DFT results

Formula & Symmetry & Case & Functional & Ionization potential [eV] \\
\hline
(11-20) rhombohedral BGaP2 surface & R3m & 7.1 Å thick & r²SCAN & 5.59 \\
trigonal indium gallium phosphide (InGaP2) & P3m1 & (11-20) slab, 8.0 Å thick & PBEsol+D3 & 5.41 \\
(110) B1 NSc surface & - & 9.5 Å thick & GGA-PBEsol & 3.37 \\
(11-20) trigonal CdHgSSe surface & P3m1 & 4.3 Å thick & GGA-PBE & 5.79 \\